| Crystal | Symmetry | Functional | Remark | E_f [eV/atom] | experiment |
|---|---|---|---|---|---|
| rhombohedral H4SnNBr3 | R3 | DFT (PBEsol) | - | -0.73 | - |
| BaRuAs | P4/nmm | DFT-LDA | doubtful: it includes the strain energy of another functional's geometry | -0.64 | - |
| rhombohedral Ga3Al2N4As | R3m | hybrid DFT (HSE06) | - | -0.67 | - |
| Nb2MoPd | P4/mmm | rev-vdW-DF2 | - | -0.14 | - |
| tetragonal Mo2IrRu5Al4 | I4/mmm | optPBE-vdW | - | -0.52 | - |
| Mg2Zn3Se5 | R3m | DFT (r2SCAN) | - | -1.08 | - |
| C40 NbSi2 | - | rMS-RPBEl | - | -0.54 | formation enthalpy = -32.1 kcal/mol (298 K) |
| HfInSeS | R3m | DFT (r2SCAN) | - | -1.18 | - |
| Hf2SnS4Se2 | Cm | PET-OMAD-S+D3(BJ) (machine-learned potential) | - | -1.18 | - |
| trigonal WRu3N4 | P3m1 | MS0 | - | 0.38 | - |
| tetragonal YV2Ge2 | I4/mmm | OFR2 | - | -0.59 | - |
| trigonal CsHgBiF6 | P3 | AM05 | doubtful: it includes the strain energy of another functional's geometry | -2.07 | - |
| tetragonal In2BP3 | I-4m2 | DFT (PBEsol) | - | 0.06 | - |
| NaSbTe2 | P4mm | PET-OMat-S+D3(BJ) (machine-learned potential) | - | -0.41 | - |
| Cu2CdSnSe2Te2 | Fmm2 | PBEsol+D3(BJ) | - | -0.16 | - |
| Mo4S3SeTe4 | P3m1 | r²SCAN+rVV10 | - | -0.41 | - |